We ran r2SCAN on the O_Ni–O_Ni pair (both O atoms off-center) in NiAl (Pm-3m) (CsCl type structure, 108-site supercell, 2.36 Å apart, on lattice sites 2.86 Å apart, sharing 2 host neighbours, one O beside 4 Al, one O beside 4 Al and 1 Ni) and found that its off-center displacement of O (lower of 2 different values) is 1.14 Å and its distance of oxygen from its nominal lattice position (greatest of 2 distinct values) is 1.31 Å.